Simulation summary

HSE predicts that barium zincate (R-3m, #166) (1 GPa) has a calculated Eg of 3.87 eV.
r2SCAN+SOC gives TaNb2C2 (Immm, #71) a calculated Eg of 0.00 eV.
r2SCANh predicts that zinc-blende SiGe (F-43m, #216) (6 GPa) has a calculated Eg of 1.11 eV. Measurements on Si0.5Ge0.5 (alloy, amorphous) find an optical gap of 1.45 eV (film, hydrogenated a-Si,Ge:H, about 50 at.% Ge, glow discharge, Tauc plot).
HSE gives Au3NbTe4 (P-43m, #215) a calculated Eg of 1.51 eV.
GGA-PBEsol gives Cd3ZnTe3S (Pmm2, #25) (+2% strain along [001], no Poisson relaxation) a calculated Eg of 0.28 eV.
HISS gives ZrS2 (P21/m) a calculated Eg of 2.24 eV. In experiments on ZrS2 (P-3m1), the band gap is 1.7 eV.
HSE predicts that ScTiAuGa (P4mm) (on the lattice of ScTiIrGa) has a calculated Eg of 0.00 eV.
WC predicts that K6OSI2 (Fm-3m, #225) has a calculated Eg of 1.38 eV.
HSE predicts that RbKBr2F2 (Cmcm) (+1.5% biaxial strain in the (100) plane) has a calculated Eg of 3.26 eV.
HSE predicts that Al3NP2 (P63mc) (at 5 GPa) has a calculated Eg of 0.95 eV.
DFT-LDA gives barium fluorosilicate (R-3m, #166) (+3% strain along [0001], no Poisson relaxation) a calculated Eg of 7.59 eV.
DFT-LDA predicts that LiYTeSe (R3m) has a calculated Eg of 0.79 eV.
B3PW91 predicts that β-Ga2O3 (C2/m) (-1.2% biaxial strain in the (100) plane) has a calculated Eg of 4.49 eV. In the lab, unstrained Ga2O3 (C2/m) shows a band gap of 4.8 eV (approximate).
r2SCAN-L predicts that BaSrF2 (R-3m, #166) (biaxial ε∥ = +1.5%, (0001) plane) has a calculated Eg of 0.00 eV.
HSE predicts that LaLuSbTe (R3m, #160) has a calculated Eg of 0.00 eV.
DFT-LDA gives palladium diselenide (P21/c, #14) (biaxially strained by +2% in the (001) plane, cell otherwise fixed) a calculated Eg of 0.00 eV. In the lab, unstrained PdSe2 (distorted pyrite-type orthorhombic, Pbca) shows a band gap of 0.4 eV.
HSE gives La2PtAl3 (R-3m) a calculated Eg of 0.00 eV.
HSE gives TaNbWMo (P4mm, #99) a calculated Eg of 0.00 eV.
PBEsol+D3(BJ) predicts that zinc telluride (F-43m, #216) (uniaxially strained by +2.4% along [001]) has a calculated Eg of 1.51 eV. Measurements on unstrained ZnTe (F-43m) find a band gap of 2.28 eV (298 K).
TPSS predicts that CaPb2SnTe4 (P4/mmm, #123) (biaxial ε∥ = +1.2%, (001) plane) has a calculated Eg of 0.87 eV.
WC predicts that Cu2ZnCl4 (I-42m, #121) has a calculated Eg of 1.32 eV.
rSCAN gives Mg3CdZn2O6 (P3m1, #156) a calculated Eg of 0.92 eV.
HSE predicts that GaAlN2 (P4/mmm) (at 12 GPa) has a calculated Eg of 2.91 eV.
HSE predicts that CdAg2SnS4 (I-4, #82) has a calculated Eg of 1.53 eV.
TASK predicts that Al2InGa2As5 (Cm, #8) (biaxially strained by +2.4% in the (010) plane, cell otherwise fixed) has a calculated Eg of 1.42 eV.
HSE gives ZnIn4As4S (R3m, #160) (cell parameters taken from ZnIn4P4S) a calculated Eg of 0.83 eV.
HSE gives cubic vanadium carbide (strained +2.25% in shear between [110] and [001]) a calculated Eg of 0.00 eV. In the lab, unstrained VC (NaCl type, Fm-3m) shows a band gap of 0 eV (a metal, no gap).
M08-SO gives LaHI2 (R3m, #160) a calculated Eg of 6.24 eV.
HSE predicts that Li4IrCu (I422) has a calculated Eg of 0.00 eV.
PBEsol0 gives CdInPS (R3m) (-2.4% uniaxial strain along [0001]) a calculated Eg of 2.18 eV.
HSE predicts that Cs2MoOBr5 (I4mm) (-3% biaxial strain in the (001) plane) has a calculated Eg of 2.35 eV.
GGA-PBEsol gives GeTa3C3Sn (Amm2, #38) a calculated Eg of 0.00 eV.